Computed values

[SCAN+rVV10] PdAu3In3Sn3 (P3m1) (remark: doubtful): density of states within about 0.4 eV of the Fermi level = 0.298 states/eV per atom
[r2SCAN-L] Sc2CuSi3 (Fmmm), Zn_Cu defect, 1 of 6 replaced: density of states within about 0.4 eV of the Fermi level = 0.334 states/eV per atom